First-principles data

Within optB86b-vdW, a (010)-oriented film of Y2GeAs (slab thickness of about 11 Å, indexed in the ordered cell, Y atoms nearest the surface replaced with Lu) is found to have a density of states within about 0.2 eV of the Fermi level of 0.467 states/eV per atom.

The (10-10) surface of 2H-CuAlO2 [P63/mmc] (12.3 Å film) was studied in BEEF-vdW, where its electron affinity equals 3.57 eV.

Within DFT (LDA), a (110)-oriented surface of Ca4Mg [I4/m, No. 87] (13.6 Å thick layer) (remark: doubtful: it includes the strain energy of another functional's geometry) is found to have a surface energy of 0.57 J/m².

Within DFT-r2SCAN, a (11-20)-oriented surface of La3N2S [P-3m1, No. 164] (5.7 Å thick layer) is found to have a mean distance to the nearest neighbour of 2.408 Å, a distance between the film's outermost nuclei of 4.333 Å and a shortest distance between two atoms of 2.166 Å.

Within PET-OMat-S (machine-learned potential), gold substituting for cobalt (AuCo) in MnCoPtZn [F-43m, No. 216] (1/8 substitution) is found to have a substitution energy of 0.01 eV.

VMoPt12Pd2 [I4/mmm, No. 139] was studied in DFT-r2SCAN, where its formation energy equals -0.26 eV per atom.

Within DFT-r2SCAN, a (100)-oriented surface of SrAgGe3 [I4mm, No. 107] (4.5 Å thick layer) is found to have a mean distance to the nearest neighbour of 2.776 Å, a distance between the film's outermost nuclei of 2.639 Å and a shortest distance between two atoms of 2.599 Å.

Within BEEF-vdW, a (100)-oriented surface of RaPo3 [P4/mbm, No. 127] (8.2 Å thick layer) is found to have an ionization potential of 5.06 eV.